compound & space group & system & theory & remark & result \\
\hline
Si(100)-(2×1), with one H on each dimer atom & - & reaction butanal → C4H8O(H)* (in which the surface's Si-H bond parts, with what it took from the surface in brackets), 1.18 nm² cell, gas at 10 Pa & transition-state theory on optB88-vdW//r²SCAN+rVV10 & r2SCAN+rVV10 missed its lab check on sticking probabilities; with estimated vibrations & log k (base 10, k in s⁻¹) for the surface reaction from the adsorbed state at 250 °C -0.1 \\
wet-etch step in which liquid water breaks the Si-C bond of Si(CH$_{2}$SiH$_{3}$)(OH)$_{2}$-CH$_{2}$SiH$_{3}$ (cluster model for SiC or SiCO) & - & alternative associative route rather than the lowest found, in neat water with 3 additional explicit waters & DLPNO-CCSD(T)/CBS//B3LYP-D4 plus ωB97M-V/SMD solvation & this method missed its lab check & free energy of activation ΔG$_{act}$ (25 °C, max. rise from reactants or any prior minimum) 199.9 kJ/mol \\
α-Al2O3 & R-3c & C on O's site next to interstitial H, in its lowest form at each charge & r²SCAN & the supercell may bias an open shell's anisotropy; not checked against measurements & rate of change of formation energy with (001) in-plane biaxial tensile strain at charge 0 -115 meV/%; minimum ∂E$_{form}$/∂ε over orientations, uniaxial tension along [100] with lateral relaxation, charge state 0 -64 meV/%; maximum ∂E$_{form}$/∂ε over orientations, uniaxial tension along [100] with lateral relaxation, charge state 0 -17 meV/% \\
amorphous multicomponent oxide with In, Ga and Zn cations in a mole ratio of 1:3:6 & - & In atom (neighbours O at 2.06, 2.11, 2.13, 2.18 and 2.22 Å; nearest metal Zn at 2.99 Å; 3.53 Å from the defect) at an O vacancy (charge +1; the missing O was bonded to 3 In and 1 Zn; nearest metals In at 2.3 Å, Zn at 2.5 Å, In at 2.5 Å, In at 2.6 Å and In at 3.0 Å) & LAK on r²SCAN geometries & a learned potential made the glass; it may ionize in a larger cell; this form is never the stable one in HSE06 & N$_{s}$↑ − N$_{s}$↓ in the atom's PAW sphere 0.003 electrons; spin-up minus spin-down p occupancy of the atom's PAW sphere -0.001 electrons; d contribution to the atomic spin moment inside the PAW sphere 0.000 electrons \\
amorphous multicomponent oxide with In, Ga and Zn cations in a mole ratio of 1:3:2 & - & Zn atom (bonded to 5 O; 2.72 Å from the defect) at interstitial H (charge -1; as a hydroxyl; nearest metals Zn at 2.4 Å, In at 2.7 Å, Ga at 2.7 Å, Zn at 2.7 Å and In at 2.8 Å) & r²SCAN & such values missed their lab check; a learned potential made the glass; metals trap two of the electrons, and in HSE06 such forms are almost never as stable as charge +1; includes a lasting rearrangement of the glass & ⁶⁷Zn C_Q -27.2 MHz; η (EFG) 0.50 \\
bare ruthenium(0001) & - & reaction RuCpEt(CO)2 → C9H9O2Ru* + H* (by C-H scission; RuCpEt(CO)2 = dicarbonyl(cyclopentadienyl)(ethyl)ruthenium) at a full inhibitor layer of acetylacetone (enol) (bound by Hacac → C5H7O2* + ½ H2; 2.5 per nm²), less one molecule per cell,, supercell area 1.57 nm², p$_{gas}$ = 10 Pa & transition-state theory on r²SCAN+rVV10 & not checked against measurements; with estimated vibrations & log10 of the prefactor of the reaction from the adsorbed state in s⁻¹ at 250 °C 11.0; log k (base 10, k in s⁻¹) for the surface reaction from the adsorbed state at 250 °C 12.4; log10 of the backward rate constant (s⁻¹) at 250 °C 7.5; log10 γ (γ = reaction probability per collision) at 250 °C 0.0 \\
the gas-phase reaction MoCl5(PH3) → MoCl5 + PH3 & - & - & CCSD(T)//PBE0-D3(BJ) & - & bond dissociation enthalpy, ΔH_298 64.9 kJ/mol \\
gas-phase reaction AlHF2 → AlHF + F & - & - & a collision-limit estimate on ωB97M(2)//PBE0-D3(BJ) & not checked against measurements & log10 of the upper limit to the high-pressure-limit rate constant (s⁻¹) at 200 °C -54.8; log10 of the upper limit to the high-pressure-limit rate constant (s⁻¹) at 300 °C -42.2; log10 of the upper limit to the high-pressure-limit rate constant (s⁻¹) at 400 °C -33.4 \\
amorphous multicomponent oxide with In, Ga and Zn cations in a mole ratio of 3:1:1 & - & O atom (of those within 4 Å) whose 1s level changes most at an O vacancy (charge +2) & LAK ΔSCF on r²SCAN geometries & not checked against measurements; a learned potential made the glass; without the cell's charged background, about 0.2 eV higher per unit of positive charge; some sites aren't minima in HSE06; some sites include a lasting rearrangement of the glass & average O 1s chemical shift from the mean oxygen binding energy in the defect-free film (16 sites) 0.45 eV; lowest O 1s core-level shift among 16 sites, relative to the mean O 1s binding energy of the defect-free film -0.34 eV; O 1s chemical shift with respect to the average O 1s binding energy in the defect-free film, highest of 16 sites 1.04 eV; average O 1s BE shift for the 3 sites with 2 In and 1 Ga nearest neighbors (vs. the O mean in the defect-free film) 0.61 eV; O 1s core-level shift (CLS) averaged over the 3 sites with 3 In as bonded neighbours and referenced to the mean O binding energy in the defect-free film 0.18 eV \\
reaction Ti(CH3CH(CH3)O)2* → Ti(CH3CH(CH3)O)* + CH3CH(CH3)O* on Al-terminated γ-TiAl(110) & - & - & harmonic transition-state theory on optB88-vdW//rev-vdW-DF2 & the same calculation in rev-vdW-DF2 missed its lab check on barriers & log10 of the rate constant of the forward reaction in s⁻¹ at 200 °C -0.5; log10 of the rate constant of the forward reaction in s⁻¹ at 300 °C 1.9; log10 of the rate constant of the forward reaction in s⁻¹ at 400 °C 3.6; log10 of the reverse reaction rate per site in s⁻¹ at unit coverages and 300 °C 8.8 \\
protonolysis reaction SiH$_{3}$N(CH$_{3}$)$_{2}$(g) + N$_{2}$H$_{4}$(g) → SiH$_{3}$NHNH$_{2}$(g) + HN(CH$_{3}$)$_{2}$(g) & - & - & r²SCAN-D4//ωB97X-D3(BJ) & - & ΔH$_{rxn}$ at 298 K 0.9 kJ/mol \\
low-density amorphous InGaZnO$_{4}$ (5.53 g/cm³) & - & O atom (neighbours Ga at 1.88 Å (which has 4 O), In at 2.12 Å (5 O), In at 2.20 Å (6 O); 3.09 Å from the defect) at an O vacancy holding one H (charge -1; as H on metal; the missing O was bonded to 1 In and 2 Ga; nearest metals Ga at 1.6 Å, In at 2.3 Å, Ga at 2.6 Å, Zn at 3.5 Å and Ga at 3.5 Å) & HSE06 ΔSCF on r²SCAN geometries & not checked against measurements; a learned potential made the glass; metals trap two of the electrons, and in HSE06 such forms are almost never as stable as charge +1; includes a lasting rearrangement of the glass; without the cell's charged background, about 0.2 eV higher per unit of positive charge & O 1s BE shift vs. mean O BE of the defect-free film -0.09 eV \\
surface reaction cyclo[CCHCHCHCH](ads) → cyclo[CCCHCHCH](ads) + H(ads) on PtSi(011) (Si termination, b < a < c setting) & - & - & rev-vdW-DF2 & - & breaking C-H bond distance at the TS 1.62 Å; ν‡ (magnitude of the imaginary frequency, fixed slab) 785 1/cm; total net Bader charge of the adsorbed species in the TS geometry -1.39 e; zero-point energy contribution to the forward activation barrier -0.17 eV \\
breakup of surface-bound SiBr$_{2}$Cl$_{2}$ into surface-bound SiBr$_{2}$Cl and Cl fragments on (021)-oriented, Si-terminated C49 TiSi$_{2}$ (crystal axes chosen so that a < c < b) & - & - & harmonic transition-state theory on optB88-vdW//rev-vdW-DF2 & the same calculation in rev-vdW-DF2 missed its lab check on barriers & log10 of the rate constant of the forward reaction in s⁻¹ at 200 °C 6.7; log10 of the rate constant of the forward reaction in s⁻¹ at 300 °C 7.7; log10 of the rate constant of the forward reaction in s⁻¹ at 400 °C 8.4; log10 of the reverse reaction rate per site in s⁻¹ at unit coverages and 300 °C -2.6; base-10 logarithm of the reactive sticking coefficient at 300 °C -5.1 \\
Ge & - & monovacancy, at the measured lattice, charge -3, spin 1/2, about C1 symmetry, nucleus: Ge with 4 Ge at 2.45 to 2.48 Å, 7.53 Å from the atom with the most spin & r²SCAN on HSE06 geometries & probably depends on the cell's size; sensitive to the k-mesh & spin density integrated over the atom's Voronoi cell 0.031 electrons \\
Mn at the Ir(111)/TiN(111) coincidence interface with Ti-terminated TiN & - & solute coverage 1 atom per 1.02 nm², 16:13 coincidence cell, 13.9° rotation, TiN strained 0.8% and 0.8% & GGA-PBEsol & the same calculation in r2SCAN missed its lab check; an idealized interface, with no sites tried inside the TiN; the conductor would break within itself first & ΔW$_{sep}$ per solute atom (Rice-Wang), solute on the TiN fracture surface, negative for embrittlement 1.68 eV \\
TaSi$_{2}$ & P6$_{2}$22 & Co replacing Si & RPBE & not checked against measurements; it's magnetic in only some functionals & ΔE$_{f}$ relative to the most stable Co site (Ta-rich limit set by E$_{f}$ = 0 for a native defect) 0.00 eV; ΔE$_{f}$ relative to the most stable Co site (Si-rich limit set by E$_{f}$ = 0 for a native defect) 2.72 eV; ΔE$_{f}$ relative to the most stable Co site (midpoint chemical potentials) 0.00 eV \\
gaseous Zr(NEtMe) & - & name: (ethylmethylamido)zirconium & PBE0-D3(BJ)//ωB97X-D3(BJ) & a ground state's spin is unsure & electronic energy of the quartet relative to the doublet -0.04 eV \\
post-reactive complex for SiCl$_{3}$(CH$_{2}$CH$_{2}$CH$_{3}$) + Si(O)(OSiH$_{3}$)$_{3}$ → SiCl$_{3}$(CH$_{2}$CH$_{2}$CH$_{2}$) + Si(OH)(OSiH$_{3}$)$_{3}$ (gas phase) & - & doublet; second reactant: a molecular model of a non-bridging oxygen, which is an Si-O radical; surface modeled: silica & ωB97X-D3(BJ) & - & entropy difference ΔS vs. free reactants (298 K, 1 bar) -193.8 J/(mol K); overall charge on the first reactant's atoms by Hirshfeld (stockholder) partitioning 0.28 e; net unpaired spin population on the atoms from the first reactant 0.96 \\
adlayer of cod on Al-terminated θ-CuAl2(001) & - & 1.46 nm² cell, cod: 1,5-cyclooctadiene & RPBE//rev-vdW-DF2 & not checked against measurements; a forced packing, past saturation & coverage-averaged adsorption energy at 3.4/nm², per adsorbate, negative when stable 0.64 eV; coverage-averaged adsorption energy at 5.5/nm², per adsorbate, negative when stable 4.57 eV \\
gaseous RhMe(CO)2 & - & name: dicarbonyl(methyl)rhodium & binary-encounter-Bethe (BEB) theory on Hartree-Fock orbitals with an ωB97M-V threshold & not checked against measurements; Hartree-Fock's electronic state may differ from DFT's & Maxwellian EII rate coefficient at kT_e = 2 eV 4.2e-16 m³/s; Maxwellian EII rate coefficient at kT_e = 3 eV 2.9e-15 m³/s; Maxwellian EII rate coefficient at kT_e = 5 eV 1.7e-14 m³/s; Maxwellian EII rate coefficient at kT_e = 10 eV 8.9e-14 m³/s \\
gas-phase dissociation CoCl2(SMe2)⁻ → CoCl(SMe2) + Cl⁻ & - & - & ωB97M-V//ωB97X-D3(BJ) & not checked against measurements & ΔE of dissociation at 0 K 1.80 eV \\
pair of neutral Ar and I atoms in vacuum & - & lowest electronic state found, positive when I carries the partial positive charge & scalar-relativistic r²SCAN & - & dipole moment μ at an interatomic distance of 0.25 Å 2.14 D; dipole moment μ at an interatomic distance of 0.3 Å 1.06 D; dipole moment μ at an interatomic distance of 0.35 Å 1.89 D; dipole moment μ at an interatomic distance of 0.4 Å -4.02 D; dipole moment μ at an interatomic distance of 0.45 Å -4.23 D; dipole moment μ at an interatomic distance of 0.5 Å -4.32 D \\
tBuOH adsorbed on α-quartz SiO2(0001) with 9.7 geminal silanols per nm² & - & coverage 0.70 per nm², intact & r²SCAN+rVV10 & this method missed its lab check & ΔE$_{ads}$ (negative means binding) -0.76 eV \\